Simulation summary

With r2SCAN+rVV10 with HSE06 band edges, we obtain for a film of ThO2 (111) on CaCO3 (0001) a band offset VBM(ThO2) − VBM(CaCO3) of 0.52 eV and a band offset CBM(ThO2) − CBM(CaCO3) of -0.59 eV. Calculations on the Zr5Pb3/β-Ga2O3 (-201) interface with r²SCAN yield an interfacial energy γ of -3.81 J m-2. Calculations on Ru(0001) on B2O3(01−11) (trigonal boria structure) with r2SCAN+rVV10 yield an interfacial distance of 2.05 Å. With r2SCAN+rVV10, we obtain for Zr3GeO8 (101) on top of Ag (111) (remark: this method missed its lab check) an out-of-plane high-frequency dielectric constant of the film of 4.86. With HSE, we obtain for a film of AlInP2 (100) [zincblende (110)] on cubic CdS (110) (remark: not checked against measurements) a band offset VBM(AlInP2) − VBM(CdS) of 0.86 eV and a band offset CBM(AlInP2) − CBM(CdS) of 0.94 eV. With r²SCAN, we obtain for the interface between MoZr and ZrO2 (remark: a learned potential made the glass) an electrode work function (WF) after interface cleavage of 3.546 eV and an ideal work of separation with unrelaxed surfaces of 3.724 J m-2. Calculations on Pm-3n Mo3Ga(100) on Pnma GeS(001) with r2SCAN+rVV10 (remark: this method failed a lab check: work of separation) yield a work of separation W_sep of 2.51 J m-2. With r2SCAN+rVV10, we obtain for RuAl2 (001) on top of PtF4 (010) a work of separation W_sep of 3.83 J m-2, a shortest interatomic distance across the interface of 1.78 Å and an interface dipole potential of -4.91 eV. Calculations on CuPN2 (110) on top of ZrSe2 (0001) with r2SCAN+rVV10 yield a work of separation W_sep of 0.51 J m-2, a shortest interatomic distance across the interface of 2.47 Å and an interface dipole potential of 0.09 eV. Calculations on Fddd RuAl2(101) on P21 AsS2(100) with r2SCAN+rVV10 yield a work of separation W_sep of 1.63 J m-2, a shortest interatomic distance across the interface of 2.29 Å and an interface dipole potential of -0.21 eV. With r2SCAN+rVV10 with HSE06 band edges, we obtain for a Ni2In3 (10-10)/CaAl4O7 (100) stack (remark: this method failed a lab check: a barrier's change between two metals on one substrate) an n-type Schottky barrier height of 2.12 eV and a p-type Schottky barrier height of 3.76 eV. Calculations on ZrC (100)/single-layer SnS2 with r2SCAN+rVV10 (remark: the sheet didn't stay whole) yield a work of separation without relaxation of 1.027 J m-2, an interlayer distance of 2.731 Å, a work function Φ of the contact of 4.052 eV and a vacuum level change (sheet-covered minus bare surface) of 1.073 eV. With HSE06 + SOC, we obtain for Si0.90625Sn0.09375/Si0.21875Ge0.78125 on Si(001) a band offset CBM(Si0.21875Ge0.78125) − CBM(Si0.90625Sn0.09375) of 0.322 eV, a band offset VBM(Si0.90625Sn0.09375) − VBM(Si0.21875Ge0.78125) of -0.425 eV, a calculated band gap of Si0.90625Sn0.09375 of 0.693 eV and a calculated band gap of Si0.21875Ge0.78125 of 0.590 eV. With r2SCAN+rVV10, we obtain for Co(0001) on CaCO3(10−14) (calcite structure) an interfacial distance of 2.35 Å. With r²SCAN, we obtain for the Er3Si5/ZnSe (001) interface an interfacial energy γ of -0.72 J m-2. With r²SCAN, we obtain for the Hf3Si2/Si (111) interface, with interfacial Ge an interfacial energy γ of 1.02 J m-2.